Crystal	Space group	Theory	Enthalpy of formation [eV/atom]
La₂SnO₂S₃	No. 36	r2SCAN	-2.37